DFT results

[Au(SO₄)₂(H₂O)₂]⁻ anion in water, square planar, singlet, ligand bound by 2 sulfuryl O; ligand, in any protonation state: sulfate / B3LYP-D4/C-PCM with 12 explicit outer waters / average bond length between Au and the ligand's sulfuryl O atoms 2.000 Å / Au–water bond distance (avg.) 2.016 Å / number of solute–outer water hydrogen bonds with the solute as donor 2 / H-bond count with outer waters (solute as acceptor) 7